Computed values

crystal & space group & system & functional & D(E) averaged from about 0.4 eV below to about 0.4 eV above EF [states/eV per atom] \\
\hline
WZrS3Se & P3m1 & neutral W vacancy, 24-atom cell & r2SCAN+D3(BJ) & 0.432 \\